According to r²SCAN+rVV10//rev-vdW-DF2, Zn(C2H5)Cl* → ZnCl* + C2H5* on Ir(111) (remark: the same calculation in rev-vdW-DF2 missed its lab check) has an apparent activation energy relative to the gas-phase reactant of -1.78 eV.
According to r²SCAN+rVV10//rev-vdW-DF2, the reaction O2* → 2 O* on Ru(10-15) precovered with 2.4 Me-amd per nm² (1.69 nm² cell, Me-amd: N,N'-dimethylacetamidinate) (remark: the same calculation in rev-vdW-DF2 missed its lab check on clean surfaces' barriers; any barrier to entering the layer is left out) has an apparent activation energy relative to the gas-phase reactant of -2.48 eV.